Computed values

the reaction CH3CH(CH3)OH* → CH3C(CH3)OH* + H* on Ir(111) precovered with 1.9 (MeCp) per nm², 1.61 nm² cell by harmonic transition-state theory on rev-vdW-DF2 (remark: this method missed its lab check on clean surfaces' barriers; may be too fast, as any rise to the separated fragments isn't counted) => log₁₀ of the forward rate constant kf (s⁻¹) at 200 °C 6.3, log₁₀ of the forward rate constant kf (s⁻¹) at 300 °C 7.4, log₁₀ of the forward rate constant kf (s⁻¹) at 400 °C 8.2
reaction Ru(CH2CHCH2)2(cod)* → Ru(cyclo[CCH2CH2CHCHCH2CH2CH])(CH2CHCH2)2* + H* on Ru(0001) precovered with 7.5 NH per nm², 1.59 nm² cell, cod: 1,5-cyclooctadiene by harmonic transition-state theory on optB88-vdW//rev-vdW-DF2 (remark: the same calculation in rev-vdW-DF2 missed its lab check on clean surfaces' barriers; the layer has a lower arrangement that the search missed; may be too fast, as any rise to the separated fragments isn't counted) => log₁₀ of the forward rate constant kf (s⁻¹) at 200 °C -0.5, log₁₀ of the forward rate constant kf (s⁻¹) at 300 °C 1.8, log₁₀ of the forward rate constant kf (s⁻¹) at 400 °C 3.4, log10 of the reactive sticking coefficient at 300 °C, neglecting site blocking by the layer -6.5
surface reaction between RhCl(PF3)2* and BH2* giving Rh(PF3)2* and BH2Cl* on rhodium (211) by harmonic transition-state theory on rev-vdW-DF2 (remark: this method missed its lab check on barriers; a bond is so stretched that an adsorbate may be little more than its pieces; the barrier may be far too high, as the path may not begin at the reactant's lowest pose; the path may not begin at the reactant's pose; no saddle, as the path falls straight to the products) => log10 of the forward rate constant in s⁻¹ at 200 °C, per site at unit coverages 3.0, log10 of the forward rate constant in s⁻¹ at 300 °C, per site at unit coverages 4.6, log10 of the forward rate constant in s⁻¹ at 400 °C, per site at unit coverages 5.7
dissociation of adsorbed MoOCl3 into adsorbed MoOCl2 and Cl on O-precovered Mo(110) (10.7 O atoms per nm²), slab cell with a surface area of 1.12 nm² by harmonic transition-state theory on rev-vdW-DF2 (remark: this method missed its lab check on clean surfaces' barriers; the layer rearranges into a higher form than its reference, and a lower one may exist; an adsorbed state may be short-lived; it may split as it lands; a ligand has nearly left the adsorbed molecule; the layer has a lower arrangement that the search missed; may be too fast, as any rise to the separated fragments isn't counted) => log₁₀ of the forward rate constant kf (s⁻¹) at 200 °C 8.7, log₁₀ of the forward rate constant kf (s⁻¹) at 300 °C 9.4, log₁₀ of the forward rate constant kf (s⁻¹) at 400 °C 9.9
reaction HfH(cyclo[CCHCHCHCH])(Cp)* → HfH(Cp)* + cyclo[CCHCHCHCH]* on Hf/N-terminated HfN(100) by harmonic transition-state theory on rev-vdW-DF2 (remark: this method missed its lab check on barriers; the saddle has no imaginary mode on a rigid slab) => log₁₀ of the forward rate constant kf (s⁻¹) at 200 °C -2.7, log₁₀ of the forward rate constant kf (s⁻¹) at 300 °C 0.1, log₁₀ of the forward rate constant kf (s⁻¹) at 400 °C 2.1, log10 kb (s⁻¹ per site, unit coverages) at 300 °C 8.1